We ran r2SCAN on monoclinic Sr-W compound SrW$_3$ (P2$_1$/m) and found that its magnetic moment is 0.00 μB per atom.
When tetragonal Mg-Mo compound Mg$_3$Mo (P4/nmm) is calculated with r2SCAN, the ρ$_{calc}$ is 3.38 g/cm3, the ΔE vs. competing phases is 38 meV atom⁻¹, the cohesive energy is 2.65 eV atom⁻¹ and the Fermi-level density of states is 0.48 per eV per atom.